First-principles data

With PBEsol, we obtain for HgInGaTe4 (space group Ama2) an energy difference ΔE with respect to the I$\bar{4}$ ordered configuration of 31.53 meV per atom.
With PBE, we obtain for HfSi$_{3}$O$_{8}$ (space group P2, No. 3) (-1.5% biaxial strain in the (001) plane) a direction-averaged in-plane stress σ$_{ip}$ (positive for tension) of -8.133 GPa.